Relaxed structures from a DFT study of randomly placed S atoms on W sites in W (Im-3m); 6.0 per 100 lattice sites

They can include metastable forms, forms that only their symmetry keeps from distorting, and reference structures, such as a clean host or a free molecule. Many lattices were held, and may come from another functional. Learned potentials proposed many of the starting structures, and made any amorphous part.

A periodic cell (12 S and 188 W atoms), relaxed in PBEsol with the lattice free:
200
Lattice="-3.1564 -6.2645 -12.5477 3.1517 -12.5431 6.2821 -14.1095 -1.5648 4.6811" pbc="T T T"
W -4.71 -7.795 -10.999
W -6.253 -9.428 -9.449
W -3.136 -9.395 -9.424
W -6.29 -6.253 -9.426
W -3.12 -6.272 -9.43
W -1.6 -14.123 -7.868
W -7.844 -10.958 -7.889
W -10.983 -7.826 -7.876
W -7.855 -7.822 -7.871
W -4.715 -7.836 -7.873
W -4.686 -10.968 -7.824
W -1.568 -10.975 -7.839
W -14.102 -7.776 -7.837
W -4.705 -4.744 -7.844
W -6.252 -15.69 -6.264
W -12.558 -12.556 -6.277
W -9.384 -12.559 -6.311
W -6.293 -12.576 -6.325
W -3.141 -12.54 -6.291
W -15.671 -9.407 -6.325
W -12.553 -9.425 -6.317
W -9.401 -9.412 -6.308
W -6.282 -9.408 -6.3
W -3.138 -9.403 -6.262
W -12.558 -6.254 -6.29
W -9.42 -6.28 -6.277
W -6.261 -6.28 -6.274
W -3.135 -6.276 -6.291
W -3.169 -15.735 -6.18
W -1.566 -14.097 -4.769
W -11.002 -7.883 -4.781
W -7.863 -17.263 -4.726
W -1.517 -17.257 -4.7
W -14.124 -14.111 -4.721
W -10.98 -14.081 -4.723
W -7.85 -14.112 -4.67
W -4.717 -14.043 -4.718
W -14.096 -10.979 -4.719
W -10.976 -10.979 -4.74
W -7.841 -10.983 -4.744
W -4.719 -10.975 -4.722
W -1.573 -10.969 -4.712
W -14.109 -7.825 -4.734
W -7.848 -7.832 -4.745
W -4.704 -7.832 -4.707
W -1.57 -7.82 -4.697
W -7.802 -4.693 -4.744
W -4.708 -4.697 -4.712
W -1.602 -4.686 -4.741
S -4.701 -17.027 -4.543
W -9.411 -18.807 -3.167
W -6.249 -18.791 -3.166
W -12.544 -15.668 -3.151
W -6.257 -15.689 -3.16
W -3.16 -15.691 -3.155
W -15.686 -9.408 -3.172
W -9.395 -9.408 -3.192
W -6.278 -9.406 -3.156
W -15.685 -6.264 -3.16
W -12.534 -6.235 -3.178
W -9.458 -6.24 -3.219
W -9.417 -15.689 -3.149
W -0.042 -15.632 -3.093
W -3.134 -12.562 -3.129
W -12.537 -12.526 -3.138
W -9.41 -12.535 -3.137
W -6.298 -12.522 -3.136
W -0.02 -12.517 -3.141
W -12.541 -9.387 -3.139
W -3.134 -9.426 -3.132
W -6.301 -6.279 -3.143
W -3.15 -6.274 -3.146
W -6.28 -3.139 -3.148
W -3.142 -3.117 -3.136
S -1.845 -14.228 -1.822
W -7.832 -17.257 -1.594
W -14.121 -17.232 -1.611
W -10.971 -17.231 -1.56
W -14.102 -14.095 -1.596
W -10.97 -14.114 -1.567
W -7.839 -14.125 -1.572
W -4.775 -14.116 -1.552
W -14.117 -10.958 -1.59
W -10.955 -10.956 -1.566
W -7.854 -10.963 -1.581
W -4.714 -10.981 -1.576
W -1.571 -10.946 -1.574
W -1.598 -7.861 -1.561
W -14.114 -7.813 -1.598
W -10.99 -7.818 -1.642
W -7.869 -7.832 -1.62
W -4.708 -7.849 -1.579
W -14.11 -4.683 -1.596
W -7.877 -4.706 -1.579
W -4.692 -4.706 -1.591
W -1.594 -1.513 -1.572
W -4.707 -17.256 -1.508
W -10.968 -4.726 -1.512
S -1.104 -4.71 -1.429
W -12.567 -18.783 -0.009
W -12.56 -15.667 -0.001
W -9.406 -15.669 0.005
W -6.287 -15.678 0.022
W -0.003 -15.703 -0.005
W -3.088 -15.637 -0.043
W -9.395 -12.55 -0.009
W -12.547 -12.537 -0.004
W -6.282 -12.522 -0.007
W -3.15 -12.524 -0.012
W -12.595 -9.38 0.004
W -6.292 -9.405 -0.016
W -3.147 -9.417 0.01
W -0.026 -9.415 -0.041
S -9.908 -9.281 -0.028
W -12.567 -6.263 -0.002
S -8.936 -6.349 0.025
W -6.248 -6.286 -0.032
W -3.138 -6.32 -0.004
W 0.006 -6.305 0.022
W -3.1 -3.15 -0.025
W -9.432 -3.081 -0.02
W -6.289 -3.15 -0.025
W -0.042 -3.102 0.017
S 0.117 -12.823 0.153
W -11.017 -17.23 1.549
W -7.831 -14.077 1.539
W 1.426 -11.002 1.53
S -2.046 -4.802 1.547
W -10.946 -4.72 1.487
W -4.748 -4.711 1.544
W -7.818 -1.568 1.55
W -4.68 -1.603 1.528
W -10.972 -14.106 1.571
W -4.696 -14.114 1.563
W -1.52 -14.107 1.584
W 1.605 -14.104 1.594
W -10.966 -10.966 1.551
W -7.825 -10.952 1.569
W -4.704 -10.979 1.558
W -1.582 -10.974 1.558
W -14.105 -10.949 1.56
W -1.522 -7.912 1.597
W -14.149 -7.787 1.592
W -10.978 -7.82 1.604
W -7.838 -7.834 1.608
W -4.697 -7.844 1.555
W -14.145 -4.722 1.578
W -7.862 -4.722 1.558
S -7.836 -17.148 1.902
W -9.373 -15.693 3.138
W -6.279 -15.675 3.14
W -12.528 -12.534 3.124
W -9.376 -12.516 3.083
W -6.272 -12.543 3.124
W -3.116 -12.544 3.12
W -12.539 -9.369 3.131
W -6.286 -6.281 3.103
W -3.108 -6.282 3.12
W 0.008 -6.188 3.096
W -12.557 -3.142 3.096
W -9.427 -3.132 3.104
W -6.272 -3.131 3.114
W -12.522 -15.63 3.169
W -0.019 -12.527 3.175
W -9.395 -9.411 3.155
W -6.275 -9.42 3.155
W -3.181 -9.406 3.155
S 0.139 -9.123 3.157
W -12.465 -6.22 3.166
W -9.461 -6.234 3.188
S -11.064 -4.491 4.434
W -10.89 -14.059 4.71
W -7.847 -14.092 4.689
W -4.669 -14.097 4.703
W -1.55 -14.126 4.711
W -10.983 -10.993 4.711
W -7.833 -10.965 4.707
W -4.698 -11.025 4.684
W -1.56 -10.971 4.689
W 1.58 -10.944 4.691
W -10.959 -7.86 4.729
W -1.454 -7.874 4.658
W -7.843 -7.821 4.689
W -7.79 -4.721 4.697
S -4.54 -8.01 5.03
S -9.726 -12.545 6.232
W -12.542 -6.25 6.249
W -9.378 -15.71 6.278
W -6.26 -12.551 6.264
W -3.11 -12.551 6.252
W 0.016 -12.518 6.259
W -12.533 -9.442 6.285
W -9.37 -9.385 6.26
W -6.244 -9.402 6.256
W -10.96 -14.069 7.786
W -7.835 -14.099 7.837
W -10.877 -11.027 7.789
W -7.819 -10.959 7.832
W -9.359 -12.542 9.427
W -10.936 -14.089 10.946

A periodic cell (12 S and 188 W atoms), relaxed in PBEsol with the lattice free:
200
Lattice="-0.0002 -6.2393 -12.515 -12.5499 -6.2693 3.1436 -6.2988 12.5764 -6.3066" pbc="T T T"
W -7.815 4.778 -17.284
W -3.152 0.047 -15.661
S -12.594 0.401 -15.65
W -9.435 3.138 -15.675
W -6.287 3.175 -15.678
W -12.515 3.295 -15.749
W -6.307 6.319 -15.682
W -18.819 0.046 -15.643
W -14.122 1.604 -14.158
W -17.292 -1.519 -14.11
W -14.149 -1.497 -14.125
W -11.01 -1.495 -14.101
W -7.846 -1.524 -14.096
W -4.713 -1.48 -14.095
W -17.288 1.624 -14.077
W -11.034 1.594 -14.136
W -7.851 1.6 -14.094
W -4.718 1.607 -14.105
W -11.006 4.766 -14.056
W -7.864 4.757 -14.128
W -15.7 -3.078 -12.55
W -12.568 -3.079 -12.551
W -6.295 -3.094 -12.591
W -3.137 -3.131 -12.564
W -15.699 0.048 -12.565
W -15.701 3.205 -12.569
W -12.581 3.175 -12.559
W -6.294 3.182 -12.55
W -9.428 6.334 -12.564
W -9.446 -3.104 -12.545
W -12.578 0.031 -12.497
W -9.437 0.038 -12.543
W -6.284 0.043 -12.527
W -3.139 0.039 -12.533
W -9.424 3.177 -12.545
W -6.298 6.361 -12.539
S -6.227 -6.287 -12.087
W -14.115 -7.826 -10.954
W -7.872 -7.769 -11.001
W -14.12 -4.664 -10.971
W -11.005 -4.664 -10.967
W -7.86 -4.69 -11.021
W -4.724 -4.655 -10.955
W -1.575 -4.682 -10.976
W -4.703 -1.552 -10.971
W -17.272 -1.511 -10.96
W -14.151 -1.514 -10.952
W -10.995 -1.533 -10.962
W -7.856 -1.54 -10.978
W -17.277 1.625 -11.038
W -14.153 1.63 -10.97
W -11 1.617 -10.977
W -7.854 1.605 -10.966
W -4.716 1.611 -10.962
W -11.011 4.744 -10.994
W -7.858 4.747 -10.986
W -4.711 4.708 -11.002
W -14.148 4.765 -10.984
W -7.928 7.894 -10.992
W -11.01 -7.735 -10.904
S -4.415 -8.037 -10.727
W -6.305 6.329 -9.451
W -12.568 6.363 -9.452
W -6.231 9.323 -9.513
W -12.511 -9.411 -9.41
W -9.402 -9.404 -9.411
W -6.262 -6.257 -9.379
W -3.168 -6.298 -9.422
W -12.566 -6.223 -9.376
W -9.412 -6.234 -9.398
W -15.701 -3.098 -9.407
W -12.565 -3.092 -9.39
W -9.413 -3.114 -9.41
W -6.281 -3.102 -9.409
W -3.133 -3.123 -9.402
W -12.576 0.044 -9.405
W -9.427 0.04 -9.4
W -6.285 0.028 -9.401
W -3.145 0.01 -9.403
W -15.729 0.077 -9.395
W -15.742 3.205 -9.389
W -12.581 3.202 -9.412
W -9.445 3.187 -9.415
W -6.273 3.19 -9.393
W -3.145 3.163 -9.385
W -9.448 6.298 -9.448
S -17.394 1.754 -8.159
S -4.88 4.949 -8.07
W -11.01 1.616 -7.852
W -7.904 4.744 -7.859
W -10.966 7.934 -7.886
W -7.876 7.895 -7.889
W -14.114 -7.83 -7.844
W -10.987 -7.816 -7.827
W -7.838 -7.818 -7.827
W -14.139 -4.667 -7.812
W -10.982 -4.666 -7.827
W -7.834 -4.681 -7.838
W -4.704 -4.681 -7.845
W -1.572 -4.681 -7.831
W -7.839 -1.551 -7.841
W -14.144 -1.524 -7.819
W -10.991 -1.534 -7.84
W -4.705 -1.54 -7.827
W -1.575 -1.536 -7.839
W -14.129 1.605 -7.82
W -7.843 1.619 -7.848
W -4.691 1.567 -7.824
W -14.142 4.79 -7.833
W -11.026 4.788 -7.838
W -17.3 4.86 -7.815
W -12.562 -9.376 -6.258
W -9.408 -6.245 -6.264
W -12.541 -3.09 -6.256
W -6.266 -3.098 -6.252
W -3.137 -3.106 -6.277
W -15.708 0.007 -6.251
W -12.548 0.032 -6.272
W -9.416 0.033 -6.325
W -6.279 0.002 -6.257
W -12.575 3.119 -6.267
W -3.121 3.144 -6.251
W -15.721 3.198 -6.303
W -9.454 3.177 -6.267
W -6.278 3.18 -6.308
W -9.403 6.336 -6.313
W -6.283 6.28 -6.33
W -15.74 6.398 -6.284
W -6.315 9.414 -6.321
W -12.55 -6.233 -6.247
W -6.265 -6.225 -6.244
W -9.415 -3.098 -6.244
W -3.123 0.006 -6.247
W -9.481 9.428 -6.178
S -12.595 5.805 -6.145
W -4.734 1.6 -4.775
W -17.353 4.665 -4.76
W -10.978 -7.812 -4.679
W -14.121 -4.657 -4.686
W -10.979 -4.67 -4.693
W -7.853 -4.666 -4.7
W -4.697 -4.67 -4.692
W -14.109 -1.543 -4.677
W -10.988 -1.514 -4.711
W -7.862 -1.496 -4.661
W -17.25 1.616 -4.695
W -14.147 1.575 -4.703
W -10.958 1.574 -4.694
W -7.843 1.608 -4.726
W -14.212 4.716 -4.734
W -10.985 4.738 -4.72
W -7.836 4.721 -4.745
W -4.696 4.705 -4.697
W -11.042 7.738 -4.721
W -14.055 7.833 -4.73
W -4.726 7.848 -4.744
W -7.851 7.856 -4.733
W -4.675 -1.558 -4.644
W -1.523 -1.492 -4.628
S -9.297 0.165 -3.429
W -12.575 3.165 -3.16
W -15.79 6.321 -3.225
W -9.384 6.261 -3.162
W -6.289 6.283 -3.165
W -12.554 -9.364 -3.113
W -12.571 -6.24 -3.142
W -9.408 -6.239 -3.12
W -12.516 -3.095 -3.115
W -9.391 -3.144 -3.052
W -6.324 -3.101 -3.14
W -15.722 0.013 -3.147
W -12.6 0.036 -3.141
W -6.217 0.059 -3.123
W -3.24 0.133 -3.123
W -6.293 3.14 -3.142
W -3.157 3.094 -3.097
W -15.715 3.177 -3.145
W -9.437 3.207 -3.137
S -3.293 -3.02 -2.77
W -8.012 1.521 -1.654
S -4.768 1.889 -1.704
W -11.017 -4.734 -1.606
W -1.632 -1.636 -1.613
W -14.145 -1.535 -1.573
W -1.476 1.478 -1.578
W -14.16 1.572 -1.589
W -11.044 1.617 -1.597
W -14.125 -4.659 -1.549
W -7.827 -4.695 -1.526
S -10.809 -1.838 -1.474
W -4.735 -1.568 -1.539
W -7.735 -1.487 -1.535
W -12.505 -3.019 -0.061
W -9.517 -0.035 -0.053
W -6.275 -3.175 -0.003
W -9.432 -3.122 0.027
W -12.57 0.018 -0.021
W -3.116 -0.01 -0.01
S -12.743 -6.551 0.207
S -10.614 -4.568 1.559

A periodic cell (12 S and 188 W atoms), relaxed in PBEsol with the lattice free:
200
Lattice="0.006 12.5469 6.2932 -0.0043 6.2547 -12.5488 -15.6942 -0.0039 -0.0074" pbc="T T T"
W -12.572 6.261 -12.543
W -9.435 6.253 -12.55
W -10.994 7.822 -10.976
W -7.856 7.831 -10.99
W -4.74 7.791 -11.041
W -1.579 7.839 -10.978
W -14.169 7.853 -10.965
W -6.271 6.249 -9.452
S -15.268 9.534 -9.522
W -9.439 6.241 -9.405
W -0.02 6.223 -9.406
W -12.581 6.263 -9.407
W -3.154 6.265 -9.415
W -12.517 9.416 -9.403
W -9.423 9.382 -9.409
W -6.279 9.388 -9.427
W -3.224 9.352 -9.424
W -3.099 12.463 -9.384
W -12.567 12.546 -9.338
W -4.703 4.665 -7.866
W -1.584 4.688 -7.857
W -14.172 7.873 -7.88
S -2.001 10.689 -7.872
W -7.839 10.957 -7.865
W -1.563 14.152 -7.853
W -14.135 4.694 -7.837
W -11.019 4.684 -7.82
W -7.817 4.721 -7.831
W -10.991 7.842 -7.841
W -7.841 7.812 -7.819
W -4.758 7.805 -7.842
W -1.573 7.802 -7.837
W -14.139 10.991 -7.806
W -10.97 10.958 -7.841
W -4.734 10.973 -7.761
W -10.991 14.116 -7.815
W -7.843 14.091 -7.841
W -4.691 14.083 -7.843
W -14.118 14.113 -7.74
S -0.075 12.537 -6.863
W -3.146 3.138 -6.283
W -9.357 3.152 -6.268
W -0.027 3.154 -6.254
W -9.491 6.25 -6.276
W -12.579 6.303 -6.278
W -3.133 6.255 -6.308
W -0.02 6.27 -6.283
W -12.547 9.424 -6.261
W -9.401 9.398 -6.262
W -9.408 12.515 -6.3
W -6.295 12.522 -6.253
W -3.131 12.497 -6.272
S -12.505 15.337 -6.342
W -6.293 15.649 -6.264
W -3.141 15.675 -6.262
W -6.284 18.782 -6.264
S -6.62 6.316 -6.234
W -3.171 9.345 -6.241
W -6.289 9.431 -6.25
W -0.038 9.393 -6.217
W -12.51 12.474 -6.226
W -9.375 15.683 -6.247
W -0.048 15.718 -6.202
W -4.751 7.776 -4.761
W -14.142 4.714 -4.724
W -10.995 4.685 -4.711
W -7.811 4.715 -4.713
W -4.73 4.693 -4.71
W -1.584 4.704 -4.706
W -10.996 7.849 -4.703
W -7.832 7.79 -4.688
W -1.584 7.818 -4.675
W -14.144 7.862 -4.729
W -1.555 10.948 -4.678
W -14.151 10.995 -4.701
W -10.952 10.977 -4.683
W -7.847 10.957 -4.693
W -4.693 10.961 -4.685
W -14.048 14.138 -4.721
W -10.984 14.123 -4.689
W -7.855 14.075 -4.675
W -4.726 14.083 -4.727
W -10.996 17.242 -4.698
W -7.838 17.242 -4.69
W -4.704 17.219 -4.706
W -14.141 17.255 -4.699
W -1.595 17.271 -4.701
S -1.451 14.052 -4.367
W -15.668 6.261 -3.151
W -12.574 6.271 -3.177
W -3.122 15.649 -3.154
W -15.677 3.143 -3.139
W -9.434 3.138 -3.145
W -6.275 3.137 -3.145
W -3.152 3.145 -3.146
W -12.562 3.164 -3.108
W -6.261 6.22 -3.055
W -9.444 6.251 -3.148
W -3.121 6.257 -3.148
W -15.682 9.398 -3.119
W -12.554 9.423 -3.144
W -9.406 9.382 -3.121
W -6.254 9.372 -3.116
W -3.151 9.379 -3.129
W -15.662 12.544 -3.117
W -12.597 12.534 -3.13
W -6.254 12.503 -3.131
W -3.114 12.545 -3.139
S -9.576 12.915 -3.133
W -15.689 15.67 -3.131
W -12.569 15.726 -3.137
W -9.419 15.739 -3.109
W -6.279 15.659 -3.121
S -4.696 7.777 -2.042
W -4.713 1.54 -1.615
W -14.133 1.55 -1.578
W -10.984 1.562 -1.576
W -7.842 1.579 -1.566
W -1.582 1.583 -1.58
W -14.117 4.71 -1.565
W -7.872 4.685 -1.598
W -1.564 4.706 -1.599
W -10.998 7.822 -1.556
W -14.113 7.857 -1.581
W -7.82 10.948 -1.553
W -14.129 10.986 -1.557
W -10.958 11.003 -1.579
W -1.565 10.963 -1.555
W -10.98 14.116 -1.55
W -7.871 14.075 -1.573
W -4.69 14.085 -1.581
W -11.002 4.72 -1.545
W -7.859 7.816 -1.535
W -1.55 7.819 -1.526
W -4.688 11 -1.537
W -14.096 14.141 -1.53
W -1.555 14.106 -1.517
S -4.701 4.776 -1.054
W -3.127 0.015 -0.005
W -0.008 0.012 0.002
W -12.576 3.09 -0.009
W -9.437 3.136 -0.002
W -6.275 3.143 -0.03
W -3.154 3.142 -0.014
W -0.01 3.133 -0.049
W -3.084 6.244 0.048
W -15.667 6.272 -0.007
W -9.384 6.274 -0.002
W -6.294 6.281 0.004
W -15.671 9.397 0.008
W -9.424 9.408 0
W -6.283 9.417 -0.005
W -3.12 9.41 0.002
W -12.549 9.461 -0.014
W -15.679 12.543 0.015
W -12.541 12.489 0.013
W -6.276 12.548 0.007
W -3.126 12.548 0.023
S -12.468 15.312 -0.032
W -6.259 15.632 -0.005
S -12.235 6.28 0.063
W -9.396 12.521 0.055
W -14.078 4.725 1.544
W -7.864 4.707 1.537
W -1.478 4.679 1.518
W -4.691 7.85 1.545
W -10.995 4.732 1.561
W -14.11 7.821 1.579
W -10.991 7.831 1.566
W -7.829 7.842 1.579
W -1.568 7.837 1.58
W -14.129 10.978 1.579
W -10.966 10.973 1.591
W -7.829 10.959 1.582
W -4.702 10.96 1.567
W -1.565 10.964 1.57
W -14.102 14.131 1.575
W -10.991 14.128 1.571
W -7.828 14.108 1.602
W -4.704 14.102 1.576
W -1.581 14.119 1.591
S -4.669 4.727 1.997
W -9.412 6.273 3.137
W -6.259 6.263 3.134
W -0.002 6.325 3.102
W -15.669 9.406 3.135
W -12.56 9.417 3.098
W -9.419 9.409 3.149
W -3.132 9.4 3.138
W -15.676 12.538 3.149
W -6.275 12.526 3.142
W -3.13 12.527 3.145
W -6.265 9.394 3.152
W -12.549 12.542 3.158
W -9.422 12.539 3.163
W -14.138 10.958 4.73
W -10.996 10.956 4.732
W -7.833 10.976 4.716
W -4.695 10.962 4.725
W -1.576 10.982 4.717
